LiSc2O3 (space group Cmcm) / r2SCANh / density: 3.95 g/cm³ / energy above competing phases: 51 meV/atom
triclinic CaNb2S6 (space group P1, #1) / r2SCAN meta-GGA / density: 3.31 g/cm³ / energy above competing phases: 63 meV/atom / cohesive energy: 4.94 eV/atom / states at Fermi level: 0.23 per eV per atom
monoclinic TlAgSe (space group P2_1/m, #11) / r2SCAN meta-GGA / density: 8.38 g/cm³ / cohesive energy: 2.81 eV/atom; vs measured: TlAgSe (TiNiSi type, Pnma): density 8.93 g/cm³ (X-ray diffraction)
tetragonal MgTa2Mn (space group P4/mmm, #123) / r2SCAN meta-GGA / density: 10.88 g/cm³ / energy above competing phases: 132 meV/atom / cohesive energy: 5.15 eV/atom / states at Fermi level: 0.59 per eV per atom